{"formula": "Sc3SeS3", "sg": "I4_132, #214", "case": "(310) surface", "xc": "r2SCAN", "vacuum work function [eV]": 3.84}